Simulation summary

DFT-HSE06 gives the In-Lu pair (In_Hf–Lu_Hf) in monoclinic hafnium oxide a binding energy (positive if they attract) (Fermi level at mid-gap) of -0.16 eV and a binding energy (positive if they attract) (Fermi level at the conduction band's bottom) of -0.16 eV.
DFT-HSE06 gives Ge on Ga's site next to S on O's site in beta-Ga2O3 (C2/m) (remark: Ge_Ga–S_O(+5) may not be converged; the host may rearrange around Ge_Ga–S_O(+5); S_O(+4) may not be converged; the host may rearrange around S_O(+4)) a binding energy (positive if they attract) (Fermi level at the host's own trapped hole's level) of -1.65 eV.
PBE0 gives the Ti-F pair (Ti_Zr–Fᵢ) in monoclinic zirconia (remark: Ti_Zr–F_i can rearrange into a lower defect; F_i can rearrange into a lower defect) a binding energy (positive if they attract) (Ti_Zr(0) + F_i(-1) → Ti_Zr–F_i(-1)) of 0.19 eV and a binding energy (positive if they attract) (Ti_Zr(-1) + F_i(-1) → Ti_Zr–F_i(-2)) of 0.02 eV.
DFT-r2SCAN gives the Be-vacancy pair (Be_Ga–V_N) in wurtzite gallium nitride a binding energy (positive if they attract) (Be_Ga(-1) + v_N(+3) → Be_Ga–v_N(+2)) of 2.31 eV and a binding energy (positive if they attract) (Be_Ga(-1) + v_N(+1) → Be_Ga–v_N(0)) of 1.21 eV.
DFT-HSE06 gives the Hf-Li pair (Hf_Si–Liᵢ) in α-quartz silica (P3₂21, #154) (remark: the host may rearrange around Hf_Si–Li_i(-1); the host may rearrange around Li_i(-1)) a binding energy (positive if they attract) (Hf_Si(0) + Li_i(-1) → Hf_Si–Li_i(-1)) of 1.19 eV.
DFT-r2SCAN gives Cl on O's site next to a vacancy of O in alpha-Al2O3 (R-3c) (remark: the host may rearrange around Cl_O–v_O(-1); the host may rearrange around Cl_O(-1)) a binding energy (positive if they attract) (Cl_O(-1) + v_O(0) → Cl_O–v_O(-1)) of 2.26 eV.
DFT-HSE06 gives the C-Ge pair (C_Si–Ge_Si) in 4H-silicon carbide a binding energy (positive if they attract) (C_Si(0) + Ge_Si(0) → C_Si–Ge_Si(0)) of 0.09 eV.
PBE0 gives a vacancy of Hf next to a vacancy of O in HfZrO4 (Pc) (an ordered alloy) (remark: the host may rearrange around v_Hf–v_O(0); v_Hf can rearrange into a lower defect) a binding energy (positive if they attract) (v_Hf(-2) + v_O(+2) → v_Hf–v_O(0)) of 2.15 eV.